Calculated properties

Calculations on a film with its surfaces parallel to the (001) planes of RuMgO4 (about 10 Å thick, orientation given in the ordered crystal's axes, with sulfur in place of the outermost oxygen) with PBEsol yield a calculated E_gap of 0.00 eV. Calculations on LaCu4Al8 (Immm) with LDA yield a density of states N(E) averaged over approximately EF ± 0.4 eV of 0.288 states/eV per atom. Calculations on the Pd3Ge4(11-20) surface (R-3m) (film thickness 7.9 Å) with r2SCAN yield a γ_surf of 0.97 J/m². Calculations on the point defect v_Al^{0} (next to 2 Al) in Al4Ca5 (C2/m) (36 atoms/cell) with HSE06 yield a density of states N(E) averaged over approximately EF ± 0.4 eV of 0.518 states/eV per atom. Calculations on the (100) surface of RbBaBr3 (Pmmn) (12.2 Å film) with PBEsol+D3(BJ) yield a γ_surf of 0.44 J/m². With HISS, we obtain for the point defect Nb_Zr in ZrHf2C2 (R-3m) (sublattice concentration 1/7) a density of states N(E) averaged over approximately EF ± 0.4 eV of 0.379 states/eV per atom. Calculations on the (010) surface of VW2GeSi5 (Fmm2) (13.6 Å film) with PBEsol yield a density of states N(E) averaged over approximately EF ± 0.2 eV of 0.572 states/eV per atom. With r2SCAN, we obtain for La7Bi3N2 (Cmmm) a calculated E_gap of 0.00 eV. With SG4, we obtain for the point defect Ce_Zr in baddeleyite (zirconium dioxide) (sublattice concentration 1/8) a ΔE_sub of 0.77 eV. With PET-OMat-S (machine-learned potential), we obtain for Ag12In3Au (Im-3m) a formation energy of -0.06 eV/atom. Calculations on the point defect v_Fe^{0} (site 1 of 4) in Fe15Mn (Pm-3m) (Fe-rich case, periodic cell with 32 atoms) with MS-B86bl (remark: doubtful: it includes the strain energy of another functional's geometry) yield an E_f of 2.69 eV. With LDA, we obtain for the point defect Au_Zn^{0} in ZnAuY2 (P4/mmm) (32-atom supercell, referenced to the pure elements) (remark: doubtful: it includes the strain energy of another functional's geometry) an E_f of -1.28 eV. Calculations on the point defect Mn_Ge in ilmenite-type zinc metagermanate (sublattice concentration 1/8) with r²SCAN0 yield a calculated widest band gap in the vicinity of the Fermi level of 5.406 eV, a calculated E_LUMO − E_HOMO of 5.406 eV, a total spin moment ms of the cell of 3 Bohr magnetons and a highest spin moment of any atom of 2.801 Bohr magnetons. With LDA, we obtain for Z phase (CrTaN) a mean atomic volume of 10.7 A^3/atom. Calculations on the point defect Ti_W^{0} in WTi2 (I4/mmm) (Ti-rich case, periodic cell with 27 atoms) with HSE06 (remark: doubtful: it includes the strain energy of another functional's geometry) yield an E_f of 0.04 eV. Calculations on Zr8N2O (C2/m) with MACE-MPA-0 (machine-learned potential) yield a mean atomic volume of 17.6 A^3/atom.